Within r2SCAN, Na3Pd13Si2 (P4/mmm) (remark: the magnetic order is undecided) is found to have a magnetic moment per atom of 0.07 μB per atom.
Within HSE06, Ag2MgGeO4 (C2/m) is found to have a calculated minimum vertical gap between the valence and conduction bands of 2.41 eV and a calculated E_gap with SO coupling of 1.94 eV.
Within HSE06, GeNb2Mo2S8 (Cmce) is found to have a calculated VBM–CBM gap of 1.13 eV.
SnAs3 (R-3m) was studied in r2SCAN, where its average surface energy γ_avg of the Wulff particle equals 0.33 J/m2, its area fraction of the dominant facet family in the Wulff shape equals 44 %, its Wulff shape flatness equals 2.24, its elongation of the equilibrium morphology equals 1 and its energy of formation of a 5 nm nanocrystal equals 0.035 eV per atom.
A (100) slab of VO2F (P2_1/c) was studied in r2SCAN+rVV10, where its ionization potential (IP) equals 8.88 eV.
AlGe14Si (R3m) was studied in r2SCAN, where its modulus of rigidity (G) equals 41 GPa and its Young's modulus (Y) equals 103 GPa.
Within r2SCAN+rVV10, HgZn6Ga2S9Cl2 (Imm2) is found to have a ΔH_f of -0.92 eV per atom.
Within r2SCAN, hexagonal Al4SiC4 is found to have a r2SCAN high-frequency relative permittivity of 7.12.
Within r2SCAN, a (12-32) slab of NdCuO3 (R-3c) is found to have a surface energy per unit area of 1.45 J/m2.
Within r2SCAN, the (001) surface of K2SiO3 (Cmce) is found to have a surface energy per unit area of 0.33 J/m2.
Cs15O4Te3 (P63/mmc) was studied in r2SCAN+rVV10, where its ρ_calc equals 3.95 g/cm^3, its energy above the convex hull of competing phases equals 68 meV per atom, its atomisation energy per atom equals 2.53 eV per atom and its DOS(E_F) equals 0.12 per eV per atom.
Within r2SCAN, the (107) surface of NbW2B (Pmmn) is found to have a surface energy per unit area of 3.46 J/m2.